DFT results

crystal; symmetry; theory; result
AlB2-type ZrB₂(101̄1) surface; #191; r2SCAN meta-GGA; surface energy 2.94 J/m²
Ag₂BaSiTe₄; #121; HSEsol; volume 31.1 Å³ per atom
ThSc₈Ge₂S₈; #10; r2SCAN meta-GGA; "density 4.28 g/cm³; cohesive energy 5.56 eV/atom; states at Fermi level 0.325 per eV per atom"
TaAuN₂; #132; r2SCAN meta-GGA; volume 16.4 Å³ per atom